Simulation summary

According to PBE, MoNbCN (P3m1) has a ΔEf of -0.6 eV/atom.
At the WC level, Cs4HFI2 (Cmmm) shows a ΔEf of -1.7 eV/atom.
According to rev-vdW-DF2, WSn2Se6 (tungsten tin selenide) (C2/m) has a ΔEf of -0.3 eV/atom.
At the PBE level, Pb2NbSnO6 (lead niobium tin oxide) (P4/mmm) shows a ΔEf of -1.6 eV/atom.
According to RPBE, Ti2CoNiSi2 (titanium cobalt nickel silicide) (P2_1/m) (remark: doubtful: it includes the strain energy of another functional's geometry) has a ΔEf of -0.8 eV/atom.
At the revPBE level, Ba3RuTi2O9 (P4/mmm) (remark: doubtful: it includes the strain energy of another functional's geometry) shows a ΔEf of -2.6 eV/atom.
At the r²SCAN+rVV10 level, TiSi3O8 (P3m1) shows a ΔEf of -3.0 eV/atom.
According to PBE, PbTiO3 (P4/mbm) has a ΔEf of -2.3 eV/atom. Experiment gives PbTiO3 (tetragonal, P4mm) a formation enthalpy of -1145.2 kJ/mol (298 K).
At the PET-MAD-S 1.6 (machine-learned potential) level, CdZn3F8 (cadmium zinc fluoride) (C2/m) shows a ΔEf of -2.6 eV/atom.
At the r²SCAN+D3(BJ) level, BiSbTe3 (Cm) (remark: doubtful: it includes the strain energy of another functional's geometry) shows a ΔEf of -0.1 eV/atom.
At the optB88-vdW level, Ge2BiSb3Te8 (C222) shows a ΔEf of 0.0 eV/atom.
At the PBE level, Sr2Ni3Al9 intermetallic (Cmcm) shows a ΔEf of -0.4 eV/atom.
At the MACE-MPA-0 (machine-learned potential) level, Ge7Si (Amm2) shows a ΔEf of 0.0 eV/atom.
According to PBE, Cu2AuBi intermetallic (F-43m) has a ΔEf of 0.3 eV/atom.
According to SevenNet-0 (machine-learned potential), GeZn4O5 (R3m) has a ΔEf of -1.3 eV/atom.
At the LDA level, HfTaNbSe6 (hafnium tantalum niobium selenide) (P3m1) (remark: doubtful: it includes the strain energy of another functional's geometry) shows a ΔEf of -1.0 eV/atom.